Compound	Symmetry	Case	Theory	Remark	Result
Ta4WC5	R-3m, #166	(0001)-plane biaxial strain: +0.75%	MACE-MPA-0 (machine-learned potential)	-	E_strain 2.305 meV atom⁻¹; average in-plane stress (σxx + σyy)/2 (tensile > 0) 4.399 GPa
LaTeCl	P4/nmm	-3.6% uniaxial strain along [110]	PET-OMat-S (machine-learned potential)	-	E_strain 11.14 meV atom⁻¹; σ (uniaxial, tension positive) -3.591 GPa
MgZnTi2O6	R3, #146	under biaxial strain of +1% in the (0001) plane, other dimensions fixed	rigid-ion Morse (force field)	-	E_strain 2.898 meV atom⁻¹; average in-plane stress (σxx + σyy)/2 (tensile > 0) 4.340 GPa
C14 Laves phase TiFe2	P63/mmc, #194	(11-20)-plane biaxial strain: +1%	MACE-MPA-0 (machine-learned potential)	-	E_strain 2.117 meV atom⁻¹; average in-plane stress (σxx + σyy)/2 (tensile > 0) 2.609 GPa
InGaAl4N6	Cm	-0.75% uniaxial strain along [010]	SevenNet-l3i5 (machine-learned potential)	-	E_strain 0.528 meV atom⁻¹; σ (uniaxial, tension positive) -1.946 GPa
GaIn3Sb4	Amm2, #38	uniaxial strain ∥ [010]: +3.6%, transverse dimensions constant	r2SCAN	-	E_strain 10.83 meV atom⁻¹; σ (uniaxial, tension positive) 2.753 GPa
Ge3Si3N8	P3	+2% biaxial strain in the (11-20) plane	PBEsol	doubtful	E_strain 10.37 meV atom⁻¹
Ba2Pt5Pd5	Cmmm	-2.25% biaxial strain in the (001) plane, other dimensions held	PET-OMat-S (machine-learned potential)	-	E_strain 17.31 meV atom⁻¹; average in-plane stress (σxx + σyy)/2 (tensile > 0) -6.654 GPa